Calculated properties

At the r2SCAN+rVV10 level, a single In adatom at a square-microfacet (A-type) step on the Rh(111) surface (remark: this method missed its lab check on barriers; the slab's magnetism may be an artefact) shows an energy barrier for adatom hops across the upper terrace of 0.079 eV, a diffusion barrier for hopping along the lower step edge of 0.371 eV, an energy barrier for an adatom at the upper step edge to hop down to the lower terrace of 0.304 eV, an Ehrlich–Schwöbel barrier via hopping (saddle-point energy at the step minus that on the terrace) of 0.290 eV, a descent saddle-point energy for the exchange mechanism, relative to the upper-edge adsorption site of 0.812 eV and an E_ES (exchange), descent saddle relative to terrace saddle of 0.797 eV.